Calculated properties

At the PBEsol + Landauer transport level, Ni at the Σ5 (001) twist grain boundary in bcc Mo (substituting for Mo, 2.01 solute atoms per nm²) (remark: the same calculation in r2SCAN missed its lab check on pure metals' clean boundaries; may not be converged) shows a ΔRA relative to the clean boundary of -0.080 fΩ m², an area-normalized resistance of 0.989 fΩ m², a mean reflection coefficient for electrons of 55.7 % and a conductance per area from the Landauer formula of 0.5635 ×10¹⁵ S/m². According to PBEsol + SOC + Landauer transport, Mg segregated to the Σ3 (111)[1-10] symmetric tilt GB in body-centred cubic W (occupying W lattice sites, 2.87 solutes per nm²) (remark: the same calculation in r2SCAN missed its lab check on pure metals' clean boundaries; the functionals differ widely on the added resistance; may not be converged) has a ΔRA relative to the clean boundary of 0.14 fΩ m², an area-normalized resistance of 1.58 fΩ m², a mean reflection coefficient for electrons of 55.5 % and a conductance per area from the Landauer formula of 0.3518 ×10¹⁵ S/m². At the LAK + Landauer transport level, Cu at the Σ5 (001) twist grain boundary in fcc Ir (substituting for Ir, 1.35 solute atoms per nm²) (remark: the same calculation in r2SCAN missed its lab check on pure metals' clean boundaries; may not be converged) shows a ΔRA relative to the clean boundary of 0.069 fΩ m², an area-normalized resistance of 0.692 fΩ m², a mean reflection coefficient for electrons of 58.0 % and a conductance per area from the Landauer formula of 0.8374 ×10¹⁵ S/m². At the PBEsol + Landauer transport level, Ru occupying Al sites at a symmetric tilt boundary in CsCl-type RuAl (Σ = 5, boundary plane (210), tilt axis [001]) (GB solute coverage = 2.51 atoms nm⁻²) (remark: the same calculation in r2SCAN missed its lab check on pure metals' clean boundaries; the functionals differ on the solute's moment; may not be converged; its magnetic state is unsure) shows a ΔRA relative to the clean boundary of 0.15 fΩ m², an area-normalized resistance of 1.85 fΩ m², a mean reflection coefficient for electrons of 71.2 % and a conductance per area from the Landauer formula of 0.3855 ×10¹⁵ S/m².